{"formula": "cubic In2O3", "case": "carbon atom occupying an oxygen lattice site complexed with hydrogen at an interstitial site, charge 0, spin 1/2, about C1 symmetry, nucleus: In with 5 O at 2.12 to 2.22 Å, 1 H at 2.21 Å and 1 C at 2.48 Å, 2.48 Å from the atom with the most spin", "xc": "r2SCAN on HSE06 geometries", "remark": "this charge is never the stable one; the isotropic part lacks core polarization", "A_iso(¹¹⁵In) [MHz]": -1.27, "¹¹⁵In anisotropic HF coupling A_aniso (A∥ = A_iso + 2A_aniso) [MHz]": 21.9}